DFT results

Ru(0001) (clean surface), reaction [CH3S]* + Ru(tmm)(CO)3 → [CH3S]Ru(tmm)(CO)2* + CO (Ru(tmm)(CO)3 = tricarbonyl(trimethylenemethane)ruthenium) at a full inhibitor layer of methanethiol (bound by MeSH → CH3S* + ½ H2; 6.3 per nm²), less one molecule per cell,, cell footprint 1.57 nm², gas pressure set to 10 Pa
functional: transition-state theory on rev-vdW-DF2//r²SCAN+rVV10
remark: not checked against measurements; a spectator ligand has slipped on or left its metal; from a constrained structure, not a true saddle; the product can fall back, so it assumes a further step that takes 1 s; the separated products may be too high; with estimated vibrations
log10 of the net rate per site in s⁻¹, ignoring competing reactions (150 °C): -10.0
log10 of the net rate per site in s⁻¹, ignoring competing reactions (250 °C): -8.3
log10 of the net rate per site in s⁻¹, ignoring competing reactions (350 °C): -6.9

amorphous HfO2 with 6.7 OH per nm², reaction Hf(NEtMe)4 → HfC12H32N4(H)* (in which the surface's O-H bond parts, with what it took from the surface in brackets; Hf(NEtMe)4 = tetrakis(ethylmethylamido)hafnium) at a full inhibitor layer of butanethiol (bound by BuSH + OH* → C4H9S* + H2O; 3.3 per nm²), 1.19 nm² cell, gas at 10 Pa
functional: transition-state theory on HSE06-D3(BJ)//r²SCAN+rVV10
remark: not checked against measurements; from a constrained structure, not a true saddle; one patch of a glass that a learned potential made; the product can fall back, so it assumes a further step that takes 1 s; the top may be a constrained point on the way into the layer; with estimated vibrations
log10 of the net rate per site in s⁻¹, ignoring competing reactions (150 °C): -4.5
log10 of the net rate per site in s⁻¹, ignoring competing reactions (250 °C): -6.9
log10 of the net rate per site in s⁻¹, ignoring competing reactions (350 °C): -9.1

non-crystalline Al2O3 with 7.2 surface OH groups per square nanometer, reaction C5H15N2OSi* + H* → C5H16N2OSi at a full inhibitor layer of tris(dimethylamino)(methyl)silane (bound by SiMe(NMe2)3 + H* → SiC5H15N2* + C2H7N; 1.8 per nm²), 1.11 nm² supercell
functional: transition-state theory on r²SCAN+rVV10
remark: this method missed its lab check on layers' densities and losses; one patch of a glass that a learned potential made; the slab has a lower form
log10 of the net rate per site in s⁻¹, ignoring competing reactions (150 °C): -1.6
log10 of the net rate per site in s⁻¹, ignoring competing reactions (250 °C): 2.6
log10 of the net rate per site in s⁻¹, ignoring competing reactions (350 °C): 5.4
log10 of the net rate per site in s⁻¹, ignoring competing reactions (450 °C): 7.4

methylated amorphous SiO2 (a model of SiOCH), with 2.8 Si-CH3 and 1.4 OH per nm², reaction [C4H9O3P]H* + Hf(NMe2)4 → [C4H9O3P]Hf(NMe2)3* + HNMe2 (Hf(NMe2)4 = tetrakis(dimethylamido)hafnium) at a full inhibitor layer of butylphosphonic acid (bound by BuPO3H2 + OH* → PC4H10O3* + H2O; 0.7 per nm²), 1.45 nm² cell, gas at 10 Pa
functional: transition-state theory on ωB97M-V//r²SCAN+rVV10
remark: not checked against measurements; from a constrained structure, not a true saddle; one patch of a glass that a learned potential made; the slab may have a lower form; with estimated vibrations
log10 of the net rate per site in s⁻¹, ignoring competing reactions (150 °C): 4.1
log10 of the net rate per site in s⁻¹, ignoring competing reactions (250 °C): 3.6
log10 of the net rate per site in s⁻¹, ignoring competing reactions (350 °C): 2.3

Cu(111) (clean surface), reaction [C3H7Cl2Si]* + HfCp(NMe2)3 → NMe2* + [C3H7Cl2Si]Hf(C5H5)(NMe2)2* (HfCp(NMe2)3 = (cyclopentadienyl)tris(dimethylamido)hafnium) at a full inhibitor layer of trichloro(propyl)silane (bound by Si(nPr)Cl3 → SiC3H7Cl2* + Cl*; 2.0 per nm²), cell footprint 1.48 nm², gas pressure set to 10 Pa
functional: transition-state theory on rev-vdW-DF2//r²SCAN+rVV10
remark: not checked against measurements; a product has no bond to the surface, and might desorb; an unconfirmed saddle; other bonds change too; the product can fall back, so it assumes a further step that takes 1 s; with estimated vibrations
log10 of the net rate per site in s⁻¹, ignoring competing reactions (150 °C): -13.1
log10 of the net rate per site in s⁻¹, ignoring competing reactions (250 °C): -11.3
log10 of the net rate per site in s⁻¹, ignoring competing reactions (350 °C): -11.5

amorphous Si3N4 surface with 4.3 NH2 nm⁻² and 4.3 NH nm⁻², reaction N-H* + MoCl5 → N-MoCl4* + HCl at a full inhibitor layer of benzoic acid (bound by PhCOOH + NH2* → C7H5O2* + NH3; 4.3 per nm²), cell footprint 1.16 nm², gas pressure set to 10 Pa
functional: transition-state theory on rev-vdW-DF2//r²SCAN+rVV10
remark: not checked against measurements; a higher saddle may lie on the way; an unconfirmed saddle; its edge-sharing tetrahedra may be unusually reactive; one patch of a glass that a learned potential made; the by-product is still bonded; the slab has a lower form; with estimated vibrations
log10 of the net rate per site in s⁻¹, ignoring competing reactions (250 °C): -22.3
log10 of the net rate per site in s⁻¹, ignoring competing reactions (400 °C): -17.8
log10 of the net rate per site in s⁻¹, ignoring competing reactions (550 °C): -14.9

W(110) (clean surface), reaction Mo(NtBu)2(NMe2)2 → Mo(NtBu)2(NMe2)* + NMe2* (Mo(NtBu)2(NMe2)2 = bis(tert-butylimido)bis(dimethylamido)molybdenum) at a full inhibitor layer of 3-hexyne (bound by hexyne → C6H9* + ½ H2; 3.4 per nm²), cell footprint 1.48 nm², gas pressure set to 10 Pa
functional: transition-state theory on r²SCAN+rVV10
remark: not checked against measurements; a higher saddle may lie on the way; a product has no bond to the surface, and might desorb; the product can fall back, so it assumes a further step that takes 1 s; with estimated vibrations
log10 of the net rate per site in s⁻¹, ignoring competing reactions (150 °C): -46.4
log10 of the net rate per site in s⁻¹, ignoring competing reactions (250 °C): -41.3
log10 of the net rate per site in s⁻¹, ignoring competing reactions (350 °C): -37.8

bare WC(0001), ending in W, reaction Hf(NMe2)4 → Hf(NMe2)3* + NMe2* (Hf(NMe2)4 = tetrakis(dimethylamido)hafnium), cell footprint 0.88 nm², gas pressure set to 10 Pa
functional: transition-state theory on rev-vdW-DF2//r²SCAN+rVV10
remark: this method missed its lab check on sticking probabilities; crowded by its periodic images; the product can fall back, so it assumes a further step that takes 1 s; with estimated vibrations
log10 of the net rate per site in s⁻¹, ignoring competing reactions (150 °C): -7.4
log10 of the net rate per site in s⁻¹, ignoring competing reactions (250 °C): -6.0
log10 of the net rate per site in s⁻¹, ignoring competing reactions (350 °C): -5.1
log10 of the net rate per site in s⁻¹, ignoring competing reactions (450 °C): -4.5